r2SCAN+U predicts that the lead iron oxide PbFeO₄ (space group P2/c) has an electrons per atom (filled shells, O 2p) of 4.9 and a band centre from the valence band top (filled shells, O 2p) of -2.58 eV.
HSE06 predicts that the nickel uranium selenide NiUSe₃ (space group Pnma) has a computed least direct gap of 0.67 eV.